Compound, Case, Theory, Remark, "Outward translational energy of desorbed SiH₃ (estimated, 3.853 eV recoil) [eV]", "Outward translational energy of desorbed SiH₃ (estimated, 4.315 eV recoil) [eV]"
"Si(111), with one H on each top Si atom, then modified (added H: 6.9 per nm²)", "recoil ejection of SiH3 from the surface, SiH₃ group with 1 Si–Si back-bond and its Si at 0.68 Å below the outermost atom, launched as a whole along the outward normal, 1.15 nm² surface cell, T = 0 K", r2SCAN molecular dynamics, not checked against measurements, 0.15, 0.74